{"compound": "amorphous HfO2 with 6.7 OH per nm²", "system": "reaction Hf(NMe2)4 → HfC8H24N4(H)* (in which the surface's O-H bond parts, with what it took from the surface in brackets; Hf(NMe2)4 = tetrakis(dimethylamido)hafnium) at a full inhibitor layer of imidazole (bound by imidazole + OH* → C3H3N2* + H2O; 3.3 per nm²), less one molecule per cell,, 1.19 nm² cell", "method": "r2SCAN+rVV10", "remark": "not checked against measurements; one patch of a glass that a learned potential made", "ΔE, separated reactants → adsorbed products [eV]": -2.14}
{"compound": "bare Cu(111)", "system": "reaction [C7H7N]H* + Ru(EtCp)2 → [C7H7N]Ru(EtCp)* + EtCpH (Ru(EtCp)2 = bis(ethylcyclopentadienyl)ruthenium) at a full inhibitor layer of p-toluidine (bound by toluidine → C7H8N* + ½ H2; 4.0 per nm²), less one molecule per cell,, 1.48 nm² cell", "method": "optB88-vdW//r2SCAN+rVV10", "remark": "not checked against measurements", "reaction energy from the separated reactants to the separated products [eV]": -0.24}
{"compound": "native-oxide model for ruthenium consisting of a disordered RuO2 layer on Ru(0001) with 3.8 OH per square nanometre", "system": "reaction [C4H9S]* + Ru(EtCp)2 → EtCp* + [C4H9S]Ru(EtCp) (Ru(EtCp)2 = bis(ethylcyclopentadienyl)ruthenium) at a full inhibitor layer of butanethiol (bound by BuSH + OH* → C4H9S* + H2O; 3.8 per nm²), less one molecule per cell,, supercell area of 1.57 nm²", "method": "rev-vdW-DF2//r2SCAN+rVV10", "remark": "not checked against measurements; its electronic state is in doubt; one patch of a glass that a learned potential made; the reference layer relaxed to a lower form", "reaction energy from the separated reactants to the separated products [eV]": 3.14}
{"compound": "a-Al2O3 with a surface OH coverage of 7.2 per nm²", "system": "reaction O-[C4H12NSi]* + MoO2(acac)2 → O-MoO(acac)2(O[C4H12NSi])* (MoO2(acac)2 = bis(acetylacetonato)dioxomolybdenum) at a full inhibitor layer of bis(dimethylamino)dimethylsilane (bound by SiMe2(NMe2)2 + H* → SiC4H12N* + C2H7N; 1.8 per nm²), less one molecule per cell,, supercell area of 1.11 nm²", "method": "optB88-vdW//r2SCAN+rVV10", "remark": "not checked against measurements; one patch of a glass that a learned potential made; the slab has a lower form", "ΔE, separated reactants → adsorbed products [eV]": -1.27}
{"compound": "a-SiO2 with a surface OH coverage of 4.1 per nm²", "system": "reaction RuCpEt(CO)2 → Ru(C5H5)Et(CO)* + CO (RuCpEt(CO)2 = dicarbonyl(cyclopentadienyl)(ethyl)ruthenium) at a full inhibitor layer of bis(dimethylamino)dimethylsilane (bound by SiMe2(NMe2)2 + H* → SiC4H12N* + C2H7N; 2.1 per nm²), less one molecule per cell,, supercell area of 1.45 nm²", "method": "rev-vdW-DF2//r2SCAN+rVV10", "remark": "not checked against measurements; a product has no bond to the surface, and might desorb; one patch of a glass that a learned potential made; the reference layer relaxed to a lower form; the slab has a lower form", "ΔE, separated reactants → adsorbed products [eV]": 1.59, "reaction energy from the separated reactants to the separated products [eV]": 2.03}
{"compound": "β-Si3N4(0001) slab with coverages of 6.0 nm⁻² for Si-H and 6.0 nm⁻² for NH", "system": "reaction Si-H* + RuCp2 → Si-Ru(C5H5)* + CpH (RuCp2 = bis(cyclopentadienyl)ruthenium), supercell area of 1.50 nm²", "method": "ωB97M-V//r2SCAN+rVV10", "remark": "not checked against measurements", "ΔE, separated reactants → adsorbed products [eV]": 1.64, "reaction energy from the separated reactants to the separated products [eV]": 2.04, "desorption energy E_des of the gas-phase product [eV]": 0.39}
{"compound": "amorphous TiO2 surface with an OH density of 4.1 nm⁻² and chemisorbed O-MoH(C5H5)2* formed when MoCp2H2 reacts at O-H* and releases H2", "system": "reaction MoH(C5H5)2* + H2 → MoH2(C5H5)2* + H* (with that H on an atom that held the fragment, and then MoC10H12 leaves to the gas), supercell area of 1.46 nm²", "method": "rev-vdW-DF2//r2SCAN+rVV10", "remark": "not checked against measurements; one patch of a glass that a learned potential made", "ΔE, separated reactants → adsorbed products [eV]": -0.71, "reaction energy from the separated reactants to the separated products [eV]": 0.38, "desorption energy E_des of the gas-phase product [eV]": 1.08}
{"compound": "pristine cubic TaN(100), distorted", "system": "reaction butanal → C4H7O* + H* (by C-H scission, with the H going to the surface's N), supercell area of 1.54 nm²", "method": "r2SCAN+rVV10", "remark": "not checked against measurements; its electronic state is in doubt; the ideal slab's distortion is peculiar to this cell", "ΔE, separated reactants → adsorbed products [eV]": -1.96}
{"compound": "W(110), with half a layer of O in threefold hollows (2×1)", "system": "reaction HfCl4 → HfCl3* + Cl* at a full inhibitor layer of (dimethylamino)trimethylsilane (bound by SiMe3(NMe2) → SiC3H9* + C2H6N*; 1.2 per nm²), 1.70 nm² cell", "method": "optB88-vdW//r2SCAN+rVV10", "remark": "not checked against measurements", "ΔE, separated reactants → adsorbed products [eV]": -1.26}
{"compound": "model native oxide of Mo: a-MoO3, 4.1 OH nm⁻²", "system": "reaction Ru(tmm)(CO)3 → Ru(tmm)(CO)2* + CO (Ru(tmm)(CO)3 = tricarbonyl(trimethylenemethane)ruthenium) at a full inhibitor layer of butylphosphonic acid (bound by BuPO3H2 + OH* → PC4H10O3* + H2O; 3.4 per nm²), supercell area of 1.46 nm²", "method": "optB88-vdW//r2SCAN+rVV10", "remark": "not checked against measurements; one patch of a glass that a learned potential made", "ΔE, separated reactants → adsorbed products [eV]": 0.82}
{"compound": "bare Mo(110) slab", "system": "reaction MoO2Cl2 → MoO2Cl* + Cl* at a full inhibitor layer of (dimethylamino)dimethyl(3,3,3-trifluoropropyl)silane (bound by SiMe2(C2H4CF3)(NMe2) → SiC7H15NF3* + ½ H2; 2.0 per nm²), less one molecule per cell,, supercell area of 1.54 nm²", "method": "r2SCAN+rVV10", "remark": "not checked against measurements", "ΔE, separated reactants → adsorbed products [eV]": -5.45}
{"compound": "bare Ru(0001) slab", "system": "reaction HfCp2Me2 → C12H15Hf* + H* (by C-H scission; HfCp2Me2 = bis(cyclopentadienyl)dimethylhafnium) at a full inhibitor layer of butanal (bound by butanal → C4H7O* + ½ H2; 3.8 per nm²), less one molecule per cell,, supercell area of 1.57 nm²", "method": "rev-vdW-DF2//r2SCAN+rVV10", "remark": "not checked against measurements", "ΔE, separated reactants → adsorbed products [eV]": -0.88}
{"compound": "Si(100)-(2×1), with one H on each dimer atom, carrying the product of Ru(chd)(CO)3 → Ru(chd)(CO)2* + CO", "system": "reaction RuH(chd)(CO)2* + H2 → RuH(chd)(CO)(H2)* + CO, supercell area of 1.18 nm²", "method": "HSE06-D3(BJ)//r2SCAN+rVV10", "remark": "not checked against measurements; other bonds change too", "ΔE, separated reactants → adsorbed products [eV]": 1.15, "reaction energy from the separated reactants to the separated products [eV]": 1.33, "desorption energy E_des of the gas-phase product [eV]": 0.18}
{"compound": "hydroxylated monoclinic ZrO2(-111), with 4.5 bridging OH per nm², carrying the product of Mo(C6H6)2 → Mo(C6H6)* + C6H6", "system": "reaction Mo(C6H6)* + H2 → MoH(C6H6·H)*, supercell area of 1.33 nm²", "method": "r2SCAN+rVV10", "remark": "not checked against measurements; the precursor's own reaction is doubtful", "ΔE, separated reactants → adsorbed products [eV]": -0.45}
{"compound": "bare TiN(100)", "system": "reaction [C2H5S]* + Ru(tmm)(CO)3 → [C2H5S]Ru(tmm)(CO)2* + CO (Ru(tmm)(CO)3 = tricarbonyl(trimethylenemethane)ruthenium) at a full inhibitor layer of diethyl disulfide (bound by Et2S2 → 2 C2H5S*; 2.8 per nm²), 1.78 nm² cell", "method": "rev-vdW-DF2//r2SCAN+rVV10", "remark": "not checked against measurements; other bonds change too", "ΔE, separated reactants → adsorbed products [eV]": 1.57, "reaction energy from the separated reactants to the separated products [eV]": 1.59}
{"compound": "bare β-Mo2N(001)", "system": "reaction Hf(NMe2)4 → C8H23HfN4* + H* (by C-H scission, on the surface's metal atoms; Hf(NMe2)4 = tetrakis(dimethylamido)hafnium), 1.44 nm² cell", "method": "rev-vdW-DF2//r2SCAN+rVV10", "remark": "not checked against measurements; its electronic state is in doubt; r2SCAN+rVV10's magnetism here may be an artefact; the slab has a lower form", "ΔE, separated reactants → adsorbed products [eV]": -3.72}
{"compound": "H-terminated Ge(100)-(2×1), one H per surface dimer atom", "system": "reaction MoO2Cl2 → MoO2Cl2* (in which the surface's Ge-Ge bond parts), supercell area of 1.28 nm²", "method": "rev-vdW-DF2//r2SCAN+rVV10", "remark": "not checked against measurements", "energy of the adsorbed products relative to the separated reactants, with surface annealing [eV]": -0.38}